Simulation summary

DFT-r2SCAN run on Y4Sb2Te3 (P-43m) finished: average volume per atom = 41.1 Å³/atom
DFT-PBE run on V5GaC2 (I4/mcm) finished: average volume per atom = 11.1 Å³/atom